First-principles data

formula & space group & case & theory & remark & result \\
\hline
metathesis reaction BH(CH$_3$)$_2$ + SiH$_4$ → BH$_2$CH$_3$ + SiH$_3$CH$_3$ in the gas phase & - & - & ωB97X-D3(BJ) & - & B-C distance (reacting bond in the first reactant) 1.57 Å; B-C Mayer bond order (reacting bond in the first reactant) 1.17; Hirshfeld charge on the B in the first reactant 0.19 e; Si-H distance (reacting bond in the second reactant) 1.48 Å; Si-H Mayer bond order (reacting bond in the second reactant) 0.96; Hirshfeld charge on the Si in the second reactant 0.29 e \\
indium gallium oxide (amorphous, 1 In per 2 Ga) & - & O atom (neighbours Ga at 1.78 Å (which has 4 O), In at 1.97 Å (4 O); 2.92 Å from the defect) at an O vacancy (charge 0; the missing O was bonded to 2 In and 1 Ga; nearest metals In at 1.8 Å, Ga at 1.8 Å, In at 2.5 Å, Ga at 3.6 Å and Ga at 3.6 Å), broadening width 1 eV, energies corrected to reproduce the experimental peak in ZnO & r2SCAN with half a core hole & not checked against measurements; a learned potential made the glass & peak cross-section of the O K-edge absorption (1st of 4 peaks) 0.62 Mb; peak cross-section of the O K-edge absorption (2nd of 4 peaks) 0.91 Mb; peak cross-section of the O K-edge absorption (3rd of 4 peaks) 0.80 Mb; peak cross-section of the O K-edge absorption (4th of 4 peaks) 0.59 Mb \\
gaseous As(CF3) & - & name: (trifluoromethyl)arsenic & binary-encounter-Bethe (BEB) theory on G0W0 levels//ωB97X-D3(BJ) & not checked against measurements & electron energy at the peak of the ionization cross section 92 eV \\
($\bar{1}$11) facet of monoclinic HfO$_2$, bare before replacement of O by 2 F at 0.8 nm⁻² & - & recoil ejection of HfF2 from the surface, Hf at z$_{top}$ − 1.23 Å (z$_{top}$ = highest atom), HfF$_2$ kicked as one unit along the outward normal with its shared ligands, bonded to the surface via 5 Hf-O and 3 F-Hf, A = 1.31 nm², T = 0 K, 21.24 eV recoil, single trajectory & r2SCAN molecular dynamics & - & gain in potential energy (at 129.7 fs) 14.30 eV; gain in potential energy (at 171.08 fs) 13.74 eV; gain in potential energy (at 222.78 fs) 13.51 eV \\
polar orthorhombic (Pca21) ZrO2 with S on 1.56% of the anion sites & - & stress-free, Zr32O63S cell, uniform polarization reversal through the tetragonal structure & LDA & not checked against measurements; probably an upper bound & switching barrier 46.9 meV per formula unit \\
bare Ru(0001) & - & band of the antisymmetric deformation of CH3 bonded to three Ru (2 modes per cell) at the reacting site after the step GaMe3 → GaMe2* + Me*, 1.0 nm² cell & r2SCAN+rVV10 & such values missed their lab check in r2SCAN+rVV10; the product may have lower forms & harmonic wavenumber (intensity-weighted mean) 1316 cm-1; harmonic wavenumber with D in place of H 956 cm-1 \\
β-Si$_3$N$_4$(0001) (clean surface) & - & etch step Br2(g) → Br (on 1 N and 1 Si) + Br (on 1 Si) (Br2 breaking its Br-Br bond), lateral cell size: 1.50 nm² & transition-state theory on HSE06-D3(BJ)//r2SCAN+rVV10 & not checked against measurements; a lower path may exist; the surface is metastable, as it has a lower form & log10 of the rate constant of crossing the barrier in s⁻¹ (from the adsorbed state, 25 °C) 3.3; log10 of the rate constant of crossing the barrier in s⁻¹ (from the adsorbed state, 250 °C) 7.3; log10 of the rate constant of crossing the barrier in s⁻¹ (from the adsorbed state, 600 °C) 9.4 \\
ordinary Si–O bond in the vicinity of the interface of amorphous La$_2$O$_3$ on amorphous SiO$_2$ & - & 2.7 Å into the amorphous SiO2 from interface 1, total charge 0, reaction: among the atoms of Si-O + HF, a step that breaks La-F, La-O, La-O, La-O, La-F, O-Si and O-H and forms La-O, La-O, La-O, La-O, La-H, O-H and Si-F & RPBE & one path at one site in one model; a more direct path may be much lower; may include a change elsewhere in the stack; the top is that of the reactants' approach, before the bond breaks; not checked against measurements & energy of the transition state relative to the neutral site alone and HF in the gas 0.32 eV \\
F-adsorbed Rh(111) (θ = 1.3 F/nm², initially adsorbate-free surface) & - & removal of one surface atom as Rh(g), in-plane supercell area: 0.75 nm2 & RPBE//r2SCAN+rVV10 & not checked against measurements; an upper bound; its electronic state is in doubt; r2SCAN+rVV10's magnetism here may be an artefact & removal energy (at the easiest site found, with any ligands taken from the surface) 5.71 eV \\
RuO$_4$* dissociation into RuO$_3$* and O* on Al-terminated RuAl(100) with 16.7 preadsorbed H atoms per nm² & - & periodic surface cell of 1.07 square nanometres & harmonic transition-state theory on rev-vdW-DF2 & this method missed its lab check on clean surfaces' barriers; the saddle has no imaginary mode on a rigid slab; the surface itself rearranges; the layer rearranges into a higher form than its reference, and a lower one may exist; may be too fast, as any rise to the separated fragments isn't counted & log10 of the reaction probability per collision from the gas (300 °C, if the layer doesn't block it) 0.0 \\
near-interface V_O, amorphous HfO$_2$ on 1L WS$_2$ & - & d = 6.1 Å from interface 2 into a-HfO$_2$, local coordination 3 × Hf & r2SCAN+rVV10 & one site in one model; one charge is only metastable; the same calculation in HSE06 missed its lab check & transition level above valence band of monolayer WS2 (+1/0) 2.38 eV \\
Zn$_2$SnO$_4$ & P4$_1$22, #91 & substitutional zirconium on the zinc site, Wyckoff 4a site with 6 O neighbours, mean distance 2.13 Å, under the most favourable growth conditions, Δμ_Zr = -5.63 eV and Δμ_Zn = -0.48 eV relative to the elemental phases & r2SCAN with HSE06 band edges & not checked against measurements & formation energy with Fermi level at valence band top (charge +2) -4.32 eV; formation energy with Fermi level in mid gap -1.05 eV \\